DFT results

transition-state theory on RPBE-D3(0) on r²SCAN+rVV10 geometries run on one P atom on free-standing monolayer H-phase MoS2 with the closest cross-face pair of S vacancies (remark: not checked against measurements; bonds of the sheet break open; only between two bound sites, not for getting free; leaving the opening costs more; rough, by a factor of ten or more; no tunnelling) finished: base-10 logarithm of the through-sheet barrier-crossing rate in s⁻¹ (from the landing position, 25 °C) = -23.5, base-10 logarithm of the through-sheet barrier-crossing rate in s⁻¹ (from the landing position, 400 °C) = -3.3
transition-state theory on HSE06-D3(BJ) on r²SCAN+rVV10 geometries run on one Se atom on free-standing monolayer H-phase MoS2 with the closest cross-face pair of S vacancies (remark: not checked against measurements; bonds of the sheet break open; only between two bound sites, not for getting free; assumes that the spin changes freely; rough, by a factor of ten or more; no tunnelling) finished: base-10 logarithm of the through-sheet barrier-crossing rate in s⁻¹ (from the landing position, 25 °C) = -42.9, base-10 logarithm of the through-sheet barrier-crossing rate in s⁻¹ (from the landing position, 400 °C) = -12.0
transition-state theory on r²SCAN+rVV10 run on one F atom on free-standing graphene with a divacancy whose 4 rim atoms each carry one H (remark: not checked against measurements; the highest hop lies on one face, not in the crossing; rough, by a factor of ten or more; no tunnelling) finished: base-10 logarithm of the through-sheet barrier-crossing rate in s⁻¹ (from the landing position, 25 °C) = -18.8, decadic log of the Arrhenius prefactor (s⁻¹) for penetration from where it lands at 25 °C = 13.5, base-10 logarithm of the through-sheet barrier-crossing rate in s⁻¹ (from the landing position, 400 °C) = -0.9, decadic log of the Arrhenius prefactor (s⁻¹) for penetration from where it lands at 400 °C = 13.4
transition-state theory on rev-vdW-DF2 on r²SCAN+rVV10 geometries run on one Br atom on free-standing graphene with a single C vacancy whose 3 rim atoms are replaced by N (remark: not checked against measurements; bonds of the sheet break open; the atom probably desorbs more easily than it passes; rough, by a factor of ten or more; no tunnelling) finished: base-10 logarithm of the through-sheet barrier-crossing rate in s⁻¹ (from the landing position, 25 °C) = -91.1, base-10 logarithm of the through-sheet barrier-crossing rate in s⁻¹ (from the landing position, 400 °C) = -34.0
transition-state theory on rev-vdW-DF2 on r²SCAN+rVV10 geometries run on free-standing 1H-MoSe2 monolayer with one top-face Se monovacancy and a single Ar atom on the sheet (remark: not checked against measurements; bonds of the sheet break open; new bonds form within the sheet; rough, by a factor of ten or more; no tunnelling) finished: log10 of the crossing frequency in s⁻¹ through a single pore from the gas at 1 bar, 25 °C = -127.6, log10 of the crossing frequency in s⁻¹ through a single pore from the gas at 1 bar, 400 °C = -53.2
transition-state theory on rev-vdW-DF2 on r²SCAN+rVV10 geometries run on one He atom on free-standing graphene with a four-atom hole (one C and its three neighbours) (remark: not checked against measurements; rough, by a factor of ten or more; no tunnelling) finished: log10 of the crossing frequency in s⁻¹ through a single pore from the gas at 1 bar, 25 °C = -5.4, log10 of the crossing frequency in s⁻¹ through a single pore from the gas at 1 bar, 400 °C = 1.4
transition-state theory on r²SCAN+rVV10 run on one silicon atom on free-standing single-layer hexagonal BN containing a single boron vacancy (remark: not checked against measurements; only between two bound sites, not for getting free; leaving the opening costs more; rough, by a factor of ten or more; no tunnelling) finished: base-10 logarithm of the through-sheet barrier-crossing rate in s⁻¹ (from the landing position, 25 °C) = -25.3, decadic log of the Arrhenius prefactor (s⁻¹) for penetration from where it lands at 25 °C = 12.9, base-10 logarithm of the through-sheet barrier-crossing rate in s⁻¹ (from the landing position, 400 °C) = -4.0, decadic log of the Arrhenius prefactor (s⁻¹) for penetration from where it lands at 400 °C = 12.9
transition-state theory on HSE06-D3(BJ) on r²SCAN+rVV10 geometries run on lone Se atom on unsupported graphene having a 21.8° tilt boundary of pentagon-heptagon defects (remark: not checked against measurements; bonds of the sheet break open; the atom probably desorbs more easily than it passes; rough, by a factor of ten or more; no tunnelling) finished: base-10 logarithm of the through-sheet barrier-crossing rate in s⁻¹ (from the landing position, 25 °C) = -110.9, base-10 logarithm of the through-sheet barrier-crossing rate in s⁻¹ (from the landing position, 400 °C) = -42.5
transition-state theory on rev-vdW-DF2 on r²SCAN+rVV10 geometries run on single H2S molecule on unsupported monolayer h-BN with a naphthalene-shaped ten-atom nanopore whose 8 edge atoms are singly H-passivated, relaxed defect not equivalent on both faces, the upper face chosen by convention (remark: not checked against measurements; rough, by a factor of ten or more; no tunnelling) finished: log10 of the crossing frequency in s⁻¹ through a single pore from the gas at 1 bar, 25 °C = 1.2, log10 of the crossing frequency in s⁻¹ through a single pore from the gas at 1 bar, 400 °C = 3.7
transition-state theory on rev-vdW-DF2 on r²SCAN+rVV10 geometries run on free-standing 1H-MoS2 monolayer with one top-face S monovacancy and a single H atom on the sheet (remark: not checked against measurements; rough, by a factor of ten or more; no tunnelling) finished: decadic log of the permeation rate constant (s⁻¹) from the landing site, approach from above, 25 °C = -21.8, decadic log of the permeation rate constant (s⁻¹) from the landing site, approach from above, 400 °C = -2.4